DFT results

According to RPBE, the (010) surface of LiV3Cu3 in Cmmm (remark: on (010), next to Cu and Li) has an Ea(CO₂(g) dissociative adsorption, RPBE) of 0.38 eV, a RPBE activation energy for CO₂* dissociation of 0.83 eV and a transition-state energy ETS for dissociative adsorption of CO₂ with the RPBE functional of 0.38 eV.
According to RPBE, the (0001) surface of Na2PdPtIn in P3m1 (remark: on the second side of (0001), C next to Pt, O to In and Na) has an Ea(CO₂(g) dissociative adsorption, RPBE) of 0.83 eV, a RPBE activation energy for CO₂* dissociation of 1.78 eV and a transition-state energy ETS for dissociative adsorption of CO₂ with the RPBE functional of 0.83 eV.
At the RPBE level, the In₃Mn₄Pd₉(102) surface in I4/mmm (remark: on (102), C next to Pd, O to Mn) shows an Ea(CO₂(g) dissociative adsorption, RPBE) of 1.17 eV and a transition-state energy ETS for dissociative adsorption of CO₂ with the RPBE functional of 1.17 eV.
According to RPBE, the FeNi₁₅Zn₄(001) surface in P-1 (remark: on (001), C next to Ni, O to Fe and Zn) has an Ea(CO₂(g) dissociative adsorption, RPBE) of 0.63 eV, a transition-state energy ETS for dissociative adsorption of CO₂ with the RPBE functional of 0.63 eV and a final-state energy EFS for CO₂ dissociation (adjacent fragments, RPBE) of -0.12 eV.
At the RPBE level, the MnSb₂Sn(110) surface in I-42d (remark: on (110), C next to Sb, O to Mn and Sb) shows an Ea(CO₂(g) dissociative adsorption, RPBE) of 2.17 eV and a transition-state energy ETS for dissociative adsorption of CO₂ with the RPBE functional of 2.17 eV.
According to RPBE, the CuN₃Ti₄Zn(0001) surface in P3m1 (remark: on the Zn side of (0001), next to Zn) has an Ea(CO₂(g) dissociative adsorption, RPBE) of 0.97 eV and a transition-state energy ETS for dissociative adsorption of CO₂ with the RPBE functional of 0.97 eV.
According to RPBE, the CuNi₁₅Sb₄(115) surface in P4/mmm (remark: on (115), nearest to Ni) has an Ea(CO₂(g) dissociative adsorption, RPBE) of 1 eV, a final-state energy EFS for CO₂ dissociation (adjacent fragments, RPBE) of 0.08 eV and a transition-state energy ETS for dissociative adsorption of CO₂ with the RPBE functional of 1.00 eV.
At the RPBE level, the InMnPd₄(211) surface in P2/m (remark: on (211), C next to Pd, O to Mn and Pd) shows an Ea(CO₂(g) dissociative adsorption, RPBE) of 1.06 eV and a transition-state energy ETS for dissociative adsorption of CO₂ with the RPBE functional of 1.06 eV.
At the RPBE level, the Au₂Cu₆Pd₄Y(001) surface in Immm (remark: on the YPd4 side of (001), C next to Pd, O to Pd and Y) shows an Ea(CO₂(g) dissociative adsorption, RPBE) of 0.81 eV, a RPBE activation energy for CO₂* dissociation of 1.48 eV, a transition-state energy ETS for dissociative adsorption of CO₂ with the RPBE functional of 0.81 eV and a final-state energy EFS for CO₂ dissociation (adjacent fragments, RPBE) of 0.10 eV.
According to RPBE, the ordered Pd₂In₀.₅Al₀.₅(120) surface in Pmn2₁ (remark: on (120), C next to Pd, O to Al and Pd) has an Ea(CO₂(g) dissociative adsorption, RPBE) of 0.80 eV and a transition-state energy ETS for dissociative adsorption of CO₂ with the RPBE functional of 0.80 eV.
At the RPBE level, the (0001) surface of La2Pd6Si in R-3m (remark: on (0001), C next to La and Pd, O to La) shows an Ea(CO₂(g) dissociative adsorption, RPBE) of 1.34 eV, a RPBE activation energy for CO₂* dissociation of 1.66 eV and a transition-state energy ETS for dissociative adsorption of CO₂ with the RPBE functional of 1.34 eV.
According to RPBE, the Nb₃Se₆Y(0001) surface in P6₃22 (remark: on (0001), with the saddle 0.17 eV below the gas) has an Ea(CO₂(g) dissociative adsorption, RPBE) of 0.00 eV.